Simulation summary

When wurtzite GaN ((0001) film at -3% biaxial strain) is calculated with G0W0@r2SCAN on r2SCAN+rVV10 geometries (remark: the same calculation in HSE06 missed its lab check), the calculated band-gap energy is 3.74 eV.
We ran GGA-PBEsol on antipolar orthorhombic (Pbca) Hf0.5Zr0.5O2 with Mg on 3.12% of the cation sites and compensating vacancies on 1.56% of the O sites (clamped to the polar phase's (111) plane at -2% biaxial strain, in its own lowest orientation, one quasi-random Zr16Hf15MgO63 cell) (remark: not checked against measurements) and found that its calculated band-gap energy (counting any defect levels) is 3.87 eV.
When wurtzite AlN with Mg on 4.17% of the cation sites and Hf on 4.17% of the cation sites (stress-free, one quasi-random Al44Mg2Hf2N48 cell) is calculated with GGA-PBEsol (remark: the same calculation in HSE06 missed its lab check), the calculated band-gap energy (counting any defect levels) is 3.73 eV.
When a 180° domain wall on the (110) plane of Pca2_1 ZrO2 (with the tetragonal pattern kept and the polar layers shifted by half a cell) is calculated with r2SCAN+rVV10 (remark: not checked against measurements), the calculated band-gap energy (of a single domain, on the supercell's k-mesh) is 4.44 eV, the calculated band-gap energy (with the walls, on the supercell's k-mesh) is 4.44 eV, the ΔE_VBM relative to a single domain is 0.03 eV and the ΔE_c relative to a single domain is 0.02 eV.
We ran HSE06 on r2SCAN+rVV10 geometries on the polar Pca2₁ phase of HfO2 with 6.25 cat.% La and 6.25 cat.% Nb (stress-free, one quasi-random Hf28La2Nb2O64 cell, uniform polarization reversal through the tetragonal structure) (remark: the tetragonal structure is distorted) and found that its calculated band-gap energy (at the transition state) is 4.82 eV.
We ran GGA-PBEsol on C-doped tetragonal Hf0.5Zr0.5O2 (P42/nmc) with 3.12% of the cation sites substituted (stress-free, one quasi-random Zr16Hf15CO64 cell) (remark: not checked against measurements; the tetragonal cell is distorted, and is tetragonal only on average) and found that its calculated band-gap energy (counting any defect levels) is 4.10 eV.
We ran LDA on wurtzite AlN with Zr on 6.25% of the cation sites and compensating vacancies on 2.08% of the cation sites ((0001) film at -3% biaxial strain, one quasi-random Al44Zr3N48 cell) (remark: the same calculation in HSE06 missed its lab check) and found that its calculated band-gap energy (counting any defect levels) is 2.37 eV.
We ran r²SCAN on ZrO2:Ce (Pca2₁, Ce on 6.25% of cation sites) (clamped to the polar phase's (111) plane at -2% biaxial strain, in its own lowest orientation, one quasi-random Zr30Ce2O64 cell) (remark: not checked against measurements) and found that its calculated band-gap energy (counting any defect levels) is 2.40 eV.
We ran r2SCAN+rVV10 on Ga-doped monoclinic ZrO2 (P21/c) with Ga on 6.25% of cation sites and charge-compensating vacancies on 1.56% of O sites (clamped to the polar phase's (111) plane at +3% biaxial strain, in its own lowest orientation, one quasi-random Zr30Ga2O63 cell) (remark: not checked against measurements) and found that its calculated band-gap energy (counting any defect levels) is 4.15 eV.
When P42/nmc tetragonal ZrO2, Mg on 9.38% of cation sites, compensating O vacancies on 4.69% of O sites (stress-free, one quasi-random Zr29Mg3O61 cell) is calculated with HSE06 on r2SCAN+rVV10 geometries (remark: not checked against measurements), the calculated band-gap energy (counting any defect levels) is 5.62 eV.
When polar o-HfO2 co-doped with cation-site Gd (3.12%) and anion-site F (1.56%) (stress-free, one quasi-random Hf31GdO63F cell, uniform polarization reversal with oxygen crossing the cation planes, through Pbcm) is calculated with HSE06 on r2SCAN+rVV10 geometries (remark: 4f levels left out), the calculated band-gap energy (at the transition state) is 5.86 eV.
We ran LDA on P42/nmc tetragonal Hf0.5Zr0.5O2, Ca on 3.12% of cation sites, compensating O vacancies on 1.56% of O sites (clamped to the polar phase's (111) plane at -1% biaxial strain, in its own lowest orientation, one quasi-random Zr16Hf15CaO63 cell) (remark: not checked against measurements; the tetragonal cell is distorted, and is tetragonal only on average) and found that its calculated band-gap energy (counting any defect levels) is 3.93 eV.
When a 4-layer stack of GaS in AbbA BccB AbbA BccB stacking (sites lettered from the bottom, anions in capitals) is calculated with rev-vdW-DF2 with spin-orbit coupling (remark: not checked against measurements), the calculated band-gap energy is 1.75 eV.
We ran HSE06 on r2SCAN+rVV10 geometries on polar o-HfO2 co-doped with cation-site La (6.25%) and anion-site F (3.12%) (stress-free, one quasi-random Hf30La2O62F2 cell, lowest unconstrained path found for polarization reversal in 32 formula units) and found that its calculated band-gap energy (at the transition state) is 5.94 eV.
We ran r²SCAN on tetragonal Hf0.5Zr0.5O2 (P42/nmc) whose O sites are 3.12% vacant, uncompensated (clamped to the polar phase's (111) plane at -2% biaxial strain, in its own lowest orientation, one quasi-random Hf16Zr16O62 cell) (remark: not checked against measurements; the tetragonal cell is distorted, and is tetragonal only on average) and found that its calculated band-gap energy (counting any defect levels) is 1.31 eV.
When Si-doped tetragonal Hf0.5Zr0.5O2 (P42/nmc) with 6.25% of the cation sites substituted (clamped to the polar phase's (001) plane at -1% biaxial strain, in its own lowest orientation, one quasi-random Hf15Zr15Si2O64 cell) is calculated with HSE06 on r2SCAN+rVV10 geometries (remark: not checked against measurements; the tetragonal cell is distorted, and is tetragonal only on average), the calculated band-gap energy (counting any defect levels) is 5.88 eV.
We ran HSE on vacancy-compensated Bi-doped Pca2₁ ZrO2, Bi on 12.5% of cation sites and vacancies on 3.12% of O sites (stress-free, one quasi-random Zr28Bi4O62 cell) (remark: not checked against measurements) and found that its calculated band-gap energy (counting any defect levels) is 3.74 eV.
When rock salt Al0.75Sc0.25N with Hf on 6.25% of the cation sites and compensating vacancies on 2.08% of the cation sites (stress-free, one quasi-random Al32Sc12Hf3N48 cell) is calculated with LDA (remark: the same calculation in HSE06 missed its lab check), the calculated band-gap energy (counting any defect levels) is 1.01 eV.
We ran HSE06 on r2SCAN+rVV10 geometries on wurtzite GaN doped with 16.7% La on the cation sites ((0001) film at -1% biaxial strain, one quasi-random Ga40La8N48 cell) (remark: this method missed its lab check) and found that its calculated band-gap energy (counting any defect levels) is 2.54 eV.
We ran HSE06 on r2SCAN+rVV10 geometries on wurtzite ZnO with Mg on 25% of the cation sites, with the dopants filling whole columns along c (stress-free, Zn36Mg12O48 cell) (remark: this method missed its lab check) and found that its calculated band-gap energy (counting any defect levels) is 3.12 eV.
We ran HSE06 on r2SCAN+rVV10 geometries on wurtzite Al0.75Sc0.25N doped with 12.5% Y on the cation sites (stress-free, one quasi-random Al30Sc12Y6N48 cell, lowest unconstrained path found for polarization reversal in 48 formula units) and found that its calculated band-gap energy (at the transition state) is 3.87 eV.
When (Ti, C)-codoped rock-salt Al0.67Sc0.33N with 4.17% of the cations replaced by Ti and 4.17% of the anions by C (stress-free, one quasi-random Al30Sc16Ti2C2N46 cell) is calculated with LDA (remark: the same calculation in HSE06 missed its lab check), the calculated band-gap energy (counting any defect levels) is 0.72 eV.
We ran HSE06 on r2SCAN+rVV10 geometries on 25% Zr-substituted polar orthorhombic HfO2 (Pca21) with layer-by-layer dopant filling of adjacent cation planes normal to a (stress-free, Hf24Zr8O64 cell) and found that its calculated band-gap energy (counting any defect levels) is 5.84 eV.
We ran r2SCAN+rVV10 on wurtzite GaN with Sr on 4.17% of the cation sites and Sn on 4.17% of the cation sites (stress-free, one quasi-random Ga44Sr2Sn2N48 cell) (remark: the same calculation in HSE06 missed its lab check) and found that its calculated band-gap energy (counting any defect levels) is 1.78 eV.
When vacancy-compensated Ca-doped Pca2₁ HfO2, Ca on 3.12% of cation sites and vacancies on 1.56% of O sites ((111) film at -2% biaxial strain, one quasi-random Hf31CaO63 cell, uniform polarization reversal with the polar and spacer layers swapping roles) is calculated with HSE06 on r2SCAN+rVV10 geometries, the calculated band-gap energy (at the transition state) is 5.52 eV.
We ran LDA on Al-doped antipolar orthorhombic Pbca HfO2 with 6.25% Al on the cation sites and 1.56% charge-compensating O vacancies on the O sites (clamped to the polar phase's (001) plane at -2% biaxial strain, in its own lowest orientation, one quasi-random Hf30Al2O63 cell) (remark: not checked against measurements) and found that its calculated band-gap energy (counting any defect levels) is 3.69 eV.
When wurtzite ZnO with Cd on 4.17% of the cation sites (stress-free, one quasi-random Zn46Cd2O48 cell, lowest unconstrained path found for polarization reversal in 48 formula units) is calculated with HSE06 on r2SCAN+rVV10 geometries, the calculated band-gap energy (at the transition state) is 2.47 eV.
When antipolar orthorhombic (Pbca) HfO2 with Si on 12.5% of the cation sites, with the dopants filling adjacent cation planes in turn, normal to the polar phase's c axis (stress-free, Hf28Si4O64 cell) is calculated with r2SCAN+rVV10 (remark: not checked against measurements), the calculated band-gap energy (counting any defect levels) is 4.47 eV.
We ran HSE06 on r2SCAN+rVV10 geometries on TiO2 in its rutile form ((101) film clamped to the lattice of WO2, space group P1) (remark: not checked against measurements) and found that its calculated band-gap energy is 3.71 eV.
We ran DD-PBE0 on r2SCAN+rVV10 geometries on perovskite SrTiO3 with 1 Ba for Sr in 4 formula units ((001) film at +3% biaxial strain, space group Pmm2) (remark: not checked against measurements; for one orientation of the dopants; its symmetry isn't settled) and found that its calculated band-gap energy is 3.89 eV.
We ran HSE06 on r2SCAN+rVV10 geometries on polar orthorhombic (Pca21) HfO2 with Ba on 3.12% of the cation sites and compensating vacancies on 1.56% of the O sites ((111) film at -3% biaxial strain, one quasi-random Hf31BaO63 cell, uniform polarization reversal with oxygen crossing the cation planes, through Pbcm) and found that its calculated band-gap energy (at the transition state) is 5.24 eV.
We ran HSE06 on r2SCAN+rVV10 geometries on RP-structured Sr2TiO4 ((001) film at 0% biaxial strain, space group I4/mmm) (remark: not checked against measurements) and found that its calculated band-gap energy is 3.55 eV.